LaBi2O4I (P4/mmm); r²SCAN; electron Frohlich coupling 1.36; electron polaron binding 53 meV; electron polaron mass 0.31 m_e; mean longitudinal polar phonon 39 meV
Mg6SnO8 (Fm-3m); r²SCAN; rms displacement along one axis at 0 K (Mg) 0.050 Å; rms displacement along one axis at 0 K (Sn) 0.029 Å; rms displacement along one axis at 0 K (O) 0.052 Å
Rb2AgVSe4 (Fddd); r2SCAN+rVV10; nearest neighbours (V–Se) 2.30 Å; nearest neighbours (Ag–Se) 2.60 Å; nearest neighbours (Rb–Se) 3.43 Å
Ca2GeP2 (Cmc21); r²SCAN; mean longitudinal polar phonon 33 meV
Pb5I2F8 (R3m); r2SCAN+rVV10; volume 19.9 Å³/atom
Ba4SnTe5 (I4); HSE06; electronic permittivity 6.43; refractive index 2.54; birefringence 0.065; reflectance below the gap 0.189; electronic polarisability 63.7 Å³ per formula unit
Ba2ScGaS5 (Cmc21); r2SCAN+rVV10 (remark: without LO-TO splitting); highest zone-center phonon frequency 395 cm-1
Ba2SrBi2 (P-3m1); r2SCAN+rVV10; vibrational free energy (50 K) 11 meV/atom; vibrational free energy (100 K) 0.0 meV/atom; vibrational free energy (200 K) -37 meV/atom; vibrational free energy (298 K) -87 meV/atom; vibrational free energy (600 K) -284 meV/atom; vibrational free energy (1000 K) -606 meV/atom